compound  system  method  remark  minimum internuclear distance at a collision energy of 1000 eV [Å]  minimum internuclear distance at a collision energy of 3000 eV [Å]
single gas-phase pair of neutral V and Cd atoms  lowest-energy state found, zero impact parameter, as a function of c.m. collision energy  scalar-relativistic PBE0  not checked against measurements  0.604  0.4197
single gas-phase pair of neutral B and W atoms  lowest-energy state found, zero impact parameter, as a function of c.m. collision energy  scalar-relativistic ωB97M-V  not checked against measurements  0.4153  0.271